SevenNet-l3i5 (machine-learned potential) gives ScCrAs₂ in R-3m, no. 166 a GH of 38.21 GPa, a Young's modulus (Voigt–Reuss–Hill average) of 96.59 GPa, a C11 of 135.4 GPa, a C12 of 48.13 GPa, a C13 of 50.83 GPa and a C33 of 72.49 GPa.

PET-OMat-S (machine-learned potential) gives LuSc₃Ge₄ in Cm, no. 8 a GH of 57.56 GPa, a Young's modulus (Voigt–Reuss–Hill average) of 141.7 GPa, a maximum zone-centre phonon frequency ω_max of the modelled cell of 248.0 cm^-1, a mixing enthalpy with respect to Cmcm ScGe and Cmcm LuGe of 9.203 meV/atom, a ν (Hill average) of 0.231 and an isotropic aggregate VP of 5.129 km/s.

rVV10 predicts that CoAlCl₆ in C2, no. 5 has a GH of 14.38 GPa, a Young's modulus (Voigt–Reuss–Hill average) of 36.53 GPa and a ν (Hill average) of 0.271.

GGA-PBEsol predicts that Tl₂Pb₂Se₃ in C2/m, no. 12 has a GH of 13.48 GPa, a Young's modulus (Voigt–Reuss–Hill average) of 34.37 GPa, a ν (Hill average) of 0.275, an isotropic aggregate VP of 2.263 km/s and a polycrystalline transverse sound velocity of 1.261 km/s.